Simulation summary

Calculations on a S-on-N substitution adjacent to a missing Ga atom in wurtzite GaN (charge 0, spin 1, about C1 symmetry, nucleus: Ga with 4 N at 1.93 to 1.96 Å, 1.93 Å from the atom with the most spin, the higher in isotropic coupling's size of 2 such) with HSE06 yield a quadrupole coupling eQVzz/h of ⁶⁹Ga of 10.4 MHz, a field-gradient asymmetry η of 0.15, a net spin on the atom (in its Voronoi cell) of -0.007 electrons, a net s spin on the atom (in its PAW sphere) of -0.006 electrons, a net p spin on the atom (in its PAW sphere) of -0.012 electrons and a net d spin on the atom (in its PAW sphere) of 0.008 electrons. With PBEsol on HSE06 geometries, we obtain for Be on Ga's site next to Mg on Ga's site in β-Ga2O3 (C2/m) (charge -1, spin 1/2, on the Ga site with 4 O at a mean 1.84 Å and the Ga site with 6 O at a mean 2.00 Å, about C1 symmetry, nucleus: Ga with 4 O at 1.83 to 1.86 Å, 3.36 Å from the atom with the most spin) a quadrupole coupling eQVzz/h of ⁶⁹Ga of -17.0 MHz and a net spin on the atom (in its Voronoi cell) of -0.001 electrons.